Computed values

| Formula | Space group | Method | Bulk modulus [GPa] |
|---|---|---|---|
| ordered Sn0.125Si0.875 | P-43m, cubic | PBEsol | 84 |